r2SCAN+rVV10 predicts that a surface Ti atom (bonded to 8 Si, and to F of the adsorbate; 0.1 Å above the adsorbate-free surface's top heavy atom; one of 2 alike) beside reacted F2 (split into 2 × F (on Ti)) on pristine (001) facet of C54-type TiSi2 (at a coverage of 0.64/nm²) (remark: the thin slab distorts; the surface is metastable, as it has a lower form; other products may be lower) has a shortest bond length Ti-Si of 2.66 Å, a longest bond length Ti-Si of 2.94 Å and a bond length Ti-F (to the adsorbate) of 1.80 Å.